First-principles data

isolated slab with 8 metal-atom layers built from bulk P42/nmc HfO2 in the (112) orientation, indices based on a 3.6 × 3.6 × 5.2 Å unit cell, -1.5% in-plane biaxial strain, no adsorbates / r²SCAN+rVV10 (remark: not checked against measurements) / xx component of the bulk stress tensor at equal strain (x along the 4.97 Å in-plane cell vector, positive for tension) -8.02 GPa / in-plane normal stress of the equally strained bulk transverse to the 4.97 Å lattice vector (positive in tension) -2.49 GPa / σ12 magnitude for bulk material strained to match the film (axis 1 along the 4.97 Å cell edge, axis 2 in-plane) 0.04 GPa